Q: What does r2SCAN on r2SCAN+rVV10 geometries give for a C atom (bonded to 3 H and N; one of 2 alike) of intact adsorbed SiMe3(NMe2) on Ru(0001), with a quarter layer of O in hcp hollows (2×2) (coverage 0.99 per nm²)?
A: The Bader atomic charge q(C) in the electronic ground state is 0.29 e, the atoms-in-molecules (AIM) charge on C with the core vacancy present and its charge counted is -0.80 e, the ΔN_Bader of the adsorbate (core-hole state minus ground state, overestimates charge transfer) is 0.34 and the initial-state C 1s CLS range over like atoms (max − min) is 0.15 eV.

Task: estimate the r2SCAN on r2SCAN+rVV10 geometries result for a C atom (bonded to 3 H and C; 2.8 Å above the adsorbate-free surface's top heavy atom; one of 2 alike) of intact adsorbed tBuCOOH on bare TiN (100) substrate (coverage 0.86 per nm²) (remark: at best metastable, as a reacted form is lower).
Answer: Bader atomic charge q(C) in the electronic ground state -0.03 e